acetone adsorbed on bare cubic TaN(100), distorted, molecularly adsorbed at 0.65 per nm²
functional: vdW-DF2
remark: the thin slab distorts; the surface is metastable, as it has a lower form
shortest interfacial O-Ta bond, adsorbate O to substrate Ta: 1.93 Å